Calculated properties

1. a-InGaZnO4 cooled at a rate of 270 × 10¹² K/s, O atom (bonded to 1 In and 2 Ga at 1.82 to 2.25 Å), defect-free quenched configuration #2: LAK on r2SCAN geometries (remark: such values missed their lab check; a learned potential made the glass) quadrupole coupling C_Q of ¹⁷O 4.24 MHz